## CdBr2 (#186)
r2SCAN+rVV10 and r2SCAN results
Frohlich constant for electrons: 1.64
stabilisation energy of the electron polaron: 34 meV
polaronic electron mass: 0.38 m_e
mean longitudinal optical phonon energy: 20 meV

## SrCaCr2O8 (I-4m2)
DFT (r2SCAN) results
Frohlich constant for electrons: 3.83
stabilisation energy of the electron polaron: 196 meV
polaronic electron mass: 3.5 m_e
Fröhlich α (holes): 7.59
mean longitudinal optical phonon energy: 49 meV